Computed values

When Ba$_2$In$_3$Ga$_4$Sn in P$\bar{4}$m2 is calculated with DFT (r2SCAN), the elastic constant (C11) is 63.4 GPa, the elastic constant (C12) is 41.9 GPa, the elastic constant (C13) is 31.0 GPa, the elastic constant (C33) is 80.9 GPa, the elastic constant (C44) is 34.3 GPa and the elastic constant (C66) is 25.1 GPa.